Simulation summary

1. AlSiSb (P3m1), -3% biaxial strain in the (11-20) plane: MACE-MPA-0 (machine-learned potential) elastic strain energy 16.38 meV/atom, mean biaxial stress (tension positive) -3.340 GPa
2. NbCo3B2 (P6/mmm): PET-OMat-S (machine-learned potential) bulk modulus K 260 GPa